First-principles data

At the LDA level, Pt1 Te4 V1 (space group P2/m, #10) ([001] axis strained uniaxially by -0.75%) shows a total magnetic moment per atom of 0.26 μB per atom.